First-principles data

With transition-state theory on rev-vdW-DF2//r2SCAN+rVV10, we obtain for the reaction O-H* + ZrCl4 → O-ZrCl3* + HCl at a full inhibitor layer of aniline (bound by aniline + OH* → C6H6N* + H2O; 4.2 per nm²) on amorphous HfO2 with 6.7 OH per nm² (1.19 nm² cell, gas at 10 Pa) (remark: not checked against measurements; one patch of a glass that a learned potential made; with estimated vibrations) a log10 of the site-normalised net rate (s⁻¹) at 150 °C, parallel reactions not considered of -11.4, a log10 of the site-normalised net rate (s⁻¹) at 250 °C, parallel reactions not considered of -9.6 and a log10 of the site-normalised net rate (s⁻¹) at 350 °C, parallel reactions not considered of -8.3.